Calculated properties

bare (100) surface of TiN, ordered monolayer of the sulfonic acid C8H18O3S (R-SO3H → RSO3* + ½ H2, R = octyl), 3.74 molecules per nm², 1 per cell; r²SCAN+rVV10 on rev-vdW-DF2 geometries (remark: this kind of calculation missed its lab check; such changes were mostly too negative); work function shift ΔΦ on coating: 1.24 eV
bare RuAl(110), ordered monolayer of the carboxylic acid C7HF5O2 (R-COOH → RCOO* + ½ H2, R = pentafluorophenyl), 3.19 molecules per nm², 2 per cell; optB88-vdW on rev-vdW-DF2 geometries (remark: this kind of calculation missed its lab check; r2SCAN+rVV10's magnetism here may be an artefact; such changes were mostly too negative; noisy by about 0.05 eV); work function shift ΔΦ on coating: 0.30 eV
β-Si3N4(0001) with 6.0 OH and 6.0 NH per nm², ordered monolayer of the silanetriol C6H7F9O3Si (O-H* + R-Si(OH)3 → O-Si(OH)2R* + H2O, R = 1H,1H,2H,2H-perfluorohexyl), 2 molecules per nm², 1 per cell; rev-vdW-DF2 (remark: this kind of calculation missed its lab check; such changes were mostly too negative; the silanes aren't cross-linked); ΔWF upon coating (vacuum-level offset, band bending not included): -1.41 eV
bare (100) surface of TiC, ordered monolayer of the carboxylic acid C9H18O2 (R-COOH → RCOO* + ½ H2, R = octyl), 5.36 molecules per nm², 1 per cell; optB88-vdW on rev-vdW-DF2 geometries (remark: this kind of calculation missed its lab check; such changes were mostly too negative; noisy by about 0.05 eV); work function shift ΔΦ on coating: -0.34 eV
bare Pt(111) substrate, ordered monolayer of the thiol C7H8S (R-SH → RS* + ½ H2, R = benzyl), 4.28 molecules per nm², 2 per cell; rev-vdW-DF2 (remark: this kind of calculation missed its lab check; such changes were mostly too negative); work function shift ΔΦ on coating: -2.21 eV
diamond(111):H at full coverage (one H per topmost C atom), ordered monolayer of the alkene C14H28 (C-H* + R-CH=CH2 → C-CH2CH2R*, R = dodecyl), 4.56 molecules per nm², 1 per cell; optB88-vdW on rev-vdW-DF2 geometries (remark: this kind of calculation missed its lab check; such changes were mostly too negative); ΔWF upon coating (vacuum-level offset, band bending not included): -0.43 eV
Si(111), with one OH on each top Si atom, ordered monolayer of the aminosilane C8H21NSi (O-H* + R-SiMe2(NMe2) → O-SiMe2R* + HNMe2, R = butyl), 3.13 molecules per nm², 2 per cell; BEEF-vdW on rev-vdW-DF2 geometries (remark: this kind of calculation missed its lab check; such changes were mostly too negative); ΔWF upon coating (vacuum-level offset, band bending not included): -0.41 eV
bare monoclinic ZrO2(-111), ordered monolayer of the carboxylic acid C12H24O3 (R-COOH → RCOO* + H*, R = 11-hydroxyundecyl, H* on a surface anion), 2.25 molecules per nm², 1 per cell; BEEF-vdW on rev-vdW-DF2 geometries (remark: this kind of calculation missed its lab check; such changes were mostly too negative); ΔWF upon coating (vacuum-level offset, band bending not included): -1.91 eV
bare Rh(111) substrate, ordered monolayer of C6H6O (R-OH → RO* + ½ H2, R = phenyl), 3.22 molecules per nm², 1 per cell; rev-vdW-DF2 (remark: this kind of calculation missed its lab check; such changes were mostly too negative); work function shift ΔΦ on coating: -1.23 eV
bare (100) surface of ZrN, ordered monolayer of the thiol C8H18S (R-SH → RS* + ½ H2, R = octyl), 3.82 molecules per nm², 2 per cell; r²SCAN+rVV10 on rev-vdW-DF2 geometries (remark: this kind of calculation missed its lab check; such changes were mostly too negative); work function shift ΔΦ on coating: 1.10 eV
bare hexagonal La2O3(0001), ordered monolayer of the thiol C12H26S (R-SH → RS* + H*, R = dodecyl, H* on a surface anion), 3.74 molecules per nm², 2 per cell; optB88-vdW on rev-vdW-DF2 geometries (remark: this kind of calculation missed its lab check; such changes were mostly too negative; includes a rearrangement of the surface); ΔWF upon coating (vacuum-level offset, band bending not included): -0.44 eV
bare GeO2(110) in the rutile structure, ordered monolayer of the carboxylic acid C7H6O2 (R-COOH → RCOO* + H*, R = phenyl, H* on a surface anion), 2.8 molecules per nm², 1 per cell; r²SCAN+rVV10 on rev-vdW-DF2 geometries (remark: this kind of calculation missed its lab check; sensitive to the slab's thickness; such changes were mostly too negative); ΔWF upon coating (vacuum-level offset, band bending not included): -3.14 eV
4H-SiC (0001) bearing a single OH on each uppermost Si atom, ordered monolayer of the aminosilane C15H35NOSi (O-H* + R-SiMe2(NMe2) → O-SiMe2R* + HNMe2, R = 11-hydroxyundecyl), 2.44 molecules per nm², 1 per cell; rev-vdW-DF2 (remark: this kind of calculation missed its lab check; on the hexagonally stacked one of this polytype's two terraces; such changes were mostly too negative; the uncoated slab has two close forms, which differ in work function); ΔWF upon coating (vacuum-level offset, band bending not included): 0.61 eV
bare (10-10) surface of GaN, ordered monolayer of the carboxylic acid C7H6O2 (R-COOH → RCOO* + H*, R = phenyl, H* on a surface anion), 3.04 molecules per nm², 1 per cell; BEEF-vdW on rev-vdW-DF2 geometries (remark: this kind of calculation missed its lab check; such changes were mostly too negative); ΔWF upon coating (vacuum-level offset, band bending not included): -1.34 eV
bare (1-102)-oriented α-Al2O3 substrate, ordered monolayer of the thiol C6H6S (R-SH → RS* + H*, R = phenyl, H* on a surface anion), 2.74 molecules per nm², 2 per cell; r²SCAN+rVV10 on rev-vdW-DF2 geometries (remark: this kind of calculation missed its lab check; such changes were mostly too negative); ΔWF upon coating (vacuum-level offset, band bending not included): 0.06 eV
bare Ru(0001) substrate, ordered monolayer of the phosphonic acid C6H2F5O3P (R-PO(OH)2 → RPO3H* + ½ H2, R = pentafluorophenyl), 2.65 molecules per nm², 1 per cell; optB88-vdW on rev-vdW-DF2 geometries (remark: this kind of calculation missed its lab check; such changes were mostly too negative; noisy by about 0.05 eV); work function shift ΔΦ on coating: -0.71 eV
bare Ir(111) substrate, ordered monolayer of the phosphonic acid C11H25O3P (R-PO(OH)2 → RPO3H* + ½ H2, R = undecyl), 3.93 molecules per nm², 1 per cell; r²SCAN+rVV10 on rev-vdW-DF2 geometries (remark: this kind of calculation missed its lab check; such changes were mostly too negative); work function shift ΔΦ on coating: -2.03 eV
bare SnO2(110) in the rutile structure, ordered monolayer of the phosphonic acid C4H11O3P (R-PO(OH)2 → RPO3H* + H*, R = butyl, H* on a surface anion), 3.11 molecules per nm², 2 per cell; optB88-vdW on rev-vdW-DF2 geometries (remark: this kind of calculation missed its lab check; sensitive to the slab's thickness; such changes were mostly too negative; a proton has passed between the heads, so the equation gives their average form); ΔWF upon coating (vacuum-level offset, band bending not included): -1.58 eV
bare (110) surface of RuO2, ordered monolayer of the alcohol C12H26O (R-OH → RO* + H*, R = dodecyl, H* on a surface anion), 5.1 molecules per nm², 2 per cell; optB88-vdW on rev-vdW-DF2 geometries (remark: this kind of calculation missed its lab check; r2SCAN+rVV10's magnetism here may be an artefact; such changes were mostly too negative; noisy by about 0.05 eV; protons moved, so the layer isn't quite the equation's product; without spin, though the layer may be magnetic); work function shift ΔΦ on coating: -1.42 eV
bare (10-10) surface of AlN, ordered monolayer of the phosphonic acid C18H39O3P (R-PO(OH)2 → RPO3H* + H*, R = octadecyl, H* on a surface anion), 4.32 molecules per nm², 2 per cell; optB88-vdW on rev-vdW-DF2 geometries (remark: this kind of calculation missed its lab check; such changes were mostly too negative; protons moved, so the layer isn't quite the equation's product; the molecules pull a cation off the surface, and may etch it); ΔWF upon coating (vacuum-level offset, band bending not included): -1.19 eV
bare W(110) substrate, ordered monolayer of the carboxylic acid C19H38O2 (R-COOH → RCOO* + ½ H2, R = octadecyl), 4.72 molecules per nm², 1 per cell; BEEF-vdW on rev-vdW-DF2 geometries (remark: this kind of calculation missed its lab check; such changes were mostly too negative; a carboxylate has bent over, and binds through its carbon too); work function shift ΔΦ on coating: -1.06 eV
bare Co(0001) substrate, ordered monolayer of the carboxylic acid C13H23F3O2 (R-COOH → RCOO* + ½ H2, R = 12,12,12-trifluorododecyl), 3.81 molecules per nm², 1 per cell; BEEF-vdW on rev-vdW-DF2 geometries (remark: this kind of calculation missed its lab check; such changes were mostly too negative); work function shift ΔΦ on coating: -0.39 eV
bare Ta(110) substrate, ordered monolayer of the carboxylic acid C13H23F3O2 (R-COOH → RCOO* + ½ H2, R = 12,12,12-trifluorododecyl), 4.35 molecules per nm², 1 per cell; r²SCAN+rVV10 on rev-vdW-DF2 geometries (remark: this kind of calculation missed its lab check; such changes were mostly too negative; a carboxylate has bent over, and binds through its carbon too); work function shift ΔΦ on coating: -0.51 eV
bare Ni(111) substrate, ordered monolayer of the thiol C11H22S (R-SH → RS* + ½ H2, R = undec-10-enyl), 3.85 molecules per nm², 1 per cell; r²SCAN+rVV10 on rev-vdW-DF2 geometries (remark: this kind of calculation missed its lab check; such changes were mostly too negative); work function shift ΔΦ on coating: -1.02 eV
bare Mo2N(001) in its β phase, ordered monolayer of the amine C4H11N (R-NH2 → RNH2*, R = butyl), 3.69 molecules per nm², 2 per cell; BEEF-vdW on rev-vdW-DF2 geometries (remark: this kind of calculation missed its lab check; r2SCAN+rVV10's magnetism here may be an artefact; such changes were mostly too negative); work function shift ΔΦ on coating: -1.97 eV
bare Ga2O3(010) in its β phase, ordered monolayer of the thiol C6H6S (R-SH → RS* + H*, R = phenyl, H* on a surface anion), 1.46 molecules per nm², 1 per cell; rev-vdW-DF2 (remark: this kind of calculation missed its lab check; such changes were mostly too negative); ΔWF upon coating (vacuum-level offset, band bending not included): -1.12 eV
bare Pd(111) substrate, ordered monolayer of the carboxylic acid C7H6O2 (R-COOH → RCOO* + ½ H2, R = phenyl), 5.09 molecules per nm², 2 per cell; BEEF-vdW on rev-vdW-DF2 geometries (remark: this kind of calculation missed its lab check; r2SCAN+rVV10's magnetism here may be an artefact; such changes were mostly too negative; without spin, though the layer may be magnetic); work function shift ΔΦ on coating: -1.43 eV
bare Ag(111) substrate, ordered monolayer of the amine C12H27N (R-NH2 → RNH2*, R = dodecyl), 3.97 molecules per nm², 2 per cell; rev-vdW-DF2 (remark: this kind of calculation missed its lab check; such changes were mostly too negative); work function shift ΔΦ on coating: -2.15 eV
uncoated W2N(001) in the tetragonal β-Mo2N structure type, ordered monolayer of the thiol C10H5F17S (R-SH → RS* + ½ H2, R = 1H,1H,2H,2H-perfluorodecyl), 3.64 molecules per nm², 2 per cell; r²SCAN+rVV10 on rev-vdW-DF2 geometries (remark: this kind of calculation missed its lab check; such changes were mostly too negative); work function shift ΔΦ on coating: 0.27 eV
bare wurtzite ZnO(10-10), ordered monolayer of the thiol C11H22S (R-SH → RS* + H*, R = undec-10-enyl, H* on a surface anion), 2.98 molecules per nm², 1 per cell; rev-vdW-DF2 (remark: this kind of calculation missed its lab check; such changes were mostly too negative); ΔWF upon coating (vacuum-level offset, band bending not included): -1.04 eV
bare Au(111) substrate, ordered monolayer of the alkyne C6H10 (R-C≡CH → RCC* + ½ H2, R = butyl), 3.92 molecules per nm², 2 per cell; rev-vdW-DF2 (remark: this kind of calculation missed its lab check; such changes were mostly too negative; without the herringbone reconstruction); work function shift ΔΦ on coating: -2.07 eV
bare Ti(0001) substrate, ordered monolayer of the carboxylic acid C13H26O2 (R-COOH → RCOO* + ½ H2, R = dodecyl), 3.85 molecules per nm², 2 per cell; r²SCAN+rVV10 on rev-vdW-DF2 geometries (remark: this kind of calculation missed its lab check; r2SCAN+rVV10's magnetism here may be an artefact; such changes were mostly too negative; a carboxylate has bent over, and binds through its carbon too; without spin, though the layer may be magnetic); work function shift ΔΦ on coating: -1.70 eV